{"compound": "monoclinic N6 Si2 Sr5 (110) surface", "space_group": "C2/c", "system": "top layer N, then Sr", "method": "r2SCAN meta-GGA", "specific surface energy [J/m²]": 0.96}
{"compound": "orthorhombic Ga1 In1 N2 (110) surface", "space_group": "Pmc2_1", "system": "top layer Ga1 In1 N2, then Ga1 In1 N2", "method": "r2SCAN meta-GGA", "specific surface energy [J/m²]": 1.52}
{"compound": "CsP7", "space_group": "Pbcm", "system": "(010) surface, ending in P over 2 P", "method": "r2SCAN+rVV10", "specific surface energy [J/m²]": 0.22}
{"compound": "monoclinic Te4 Ti3 (20-1) surface", "space_group": "C2/m", "system": "top layer Te, then Te and Ti", "method": "r2SCAN+rVV10", "specific surface energy [J/m²]": 0.38}
{"compound": "perovskite SrHfS3 (001) surface", "system": "top layer 2 S, then S", "method": "r2SCAN meta-GGA", "specific surface energy [J/m²]": 0.68}
{"compound": "tetragonal In5 La1 Zn1 (001) surface", "space_group": "P4/mmm", "system": "top layer half a plane of Zn, then 2 In", "method": "r2SCAN meta-GGA", "specific surface energy [J/m²]": 0.72}
{"compound": "cubic As1 Ca3 N1 (100) surface", "space_group": "Pm-3m", "system": "top layer half a plane of Ca2N, then CaAs", "method": "r2SCAN meta-GGA", "specific surface energy [J/m²]": 1.05}
{"compound": "trigonal Rh1 Sn4 (0001) surface", "space_group": "P3_121", "system": "top layer half a plane of Sn, then Sn", "method": "r2SCAN meta-GGA", "specific surface energy [J/m²]": 0.86}